Calculated properties

Q: What does r2SCAN+rVV10 give for K2CePaSe4 in P2/m?
A: The Ce atomic magnetic moment μ(Ce) is 1.12 μ_B and the Pa atomic magnetic moment μ(Pa) is 1.38 μ_B.

Task: estimate the r2SCAN meta-GGA result for La2BiAsO6 in Cmc21.
Answer: computed band gap 2.76 eV

Task: estimate the r2SCAN meta-GGA result for LaAu3Sn in Cmcm.
Answer: per-atom electron population of the occupied Sn(5s) states 1.7, mean energy of the filled tin 5s states measured from the Fermi level -6.96 eV, per-atom electron population of the occupied Sn(5p) states 2.7 and mean energy of the filled tin 5p states measured from the Fermi level -3.46 eV

Q: What does r2SCAN+rVV10 give for AuAmBr6 in C2/m?
A: The effective mass of electrons along the crystallographic b axis is 0.57 m_0 and the electron mass in a direction 19° away from the perpendicular to the b–c plane is 35 m_0.

Task: estimate the r2SCAN+rVV10 result for C6H6NBr in P21/m.
Answer: G 5.1 GPa, E-modulus 13.2 GPa, ν 0.30, mass density 1.88 g/cm³, incompressibility K 10.5 GPa and universal elastic anisotropy (A_U) 5.9

Task: estimate the r2SCAN meta-GGA result for CaBi2O4 in Cm.
Answer: average net Bader charge per Ca atom 1.59 e, average net Bader charge per Bi atom 1.83 e and average net Bader charge per O atom -1.31 e

Q: What does r2SCAN meta-GGA give for CeTcAsN in P4/nmm?
A: The per-atom electron population of the occupied Ce(5d) states is 1.8, the mean energy of the filled cerium 5d states measured from the Fermi level is -3.43 eV, the per-atom electron population of the occupied Ce(4f) states is 1.0, the mean energy of the filled cerium 4f states measured from the Fermi level is -1.90 eV, the per-atom electron population of the occupied Tc(4d) states is 6.2 and the mean energy of the filled technetium 4d states measured from the Fermi level is -2.46 eV.

Task: estimate the HSE06 hybrid DFT result for KNaAs2O6 in C2/c.
Answer: computed band gap 4.97 eV

Q: What does r2SCAN meta-GGA give for Cs3Ca2PaO6 in C2/m?
A: The closest Pa–O contact distance is 2.21 Å, the closest Ca–O contact distance is 2.44 Å and the closest Cs–O contact distance is 3.02 Å.

Q: What does HSE06 hybrid DFT give for Mg5Sn2Si2 in Cmce?
A: The computed band gap in the presence of spin-orbit coupling is 0.00 eV.

Q: What does r2SCAN+rVV10 give for Rb2CaCdSb2 in Ibam?
A: The electron effective mass along [100] is 0.33 m_0, the effective electron mass in the c direction is 0.89 m_0 and the effective mass of electrons along the crystallographic b axis is 18 m_0.

Task: estimate the r2SCAN meta-GGA result for Ag2GaAlS4 in I-4.
Answer: band gap pressure coefficient 47.3 meV/GPa, computed derivative of the band gap with respect to ln V -3.28 eV, computed V(∂E_g^dir/∂V) -3.28 eV and incompressibility K 69.3 GPa

Q: What does r2SCAN meta-GGA give for Ba4In3 in C2/c?
A: The atomic volume is 40.4 Å^3/atom.

Task: estimate the r2SCAN meta-GGA result for wurtzite-stannite Cu2CdSiS4.
Answer: electron effective mass along [100] 0.21 m_0, effective electron mass in the c direction 0.23 m_0 and effective mass of electrons along the crystallographic b axis 0.31 m_0

Q: What does r2SCAN meta-GGA give for Ni5Zn4 in I4/mmm?
A: The optical absorption per unit volume of a small spherical particle in water between 400 and 700 nm is 20 μm²/μm³ and the optical absorption per unit volume of a small spherical particle in water between 700 and 1350 nm is 3.3 μm²/μm³.

Q: What does HSE06 hybrid DFT give for Sr2AgN in R-3m?
A: The computed lowest direct bandgap is 0.94 eV and the computed band gap in the presence of spin-orbit coupling is 0.28 eV.